* CeRb₃Sb₂Te₆ [C2/m, #12]: r2SCAN+rVV10 electron effective mass 4.30 m_e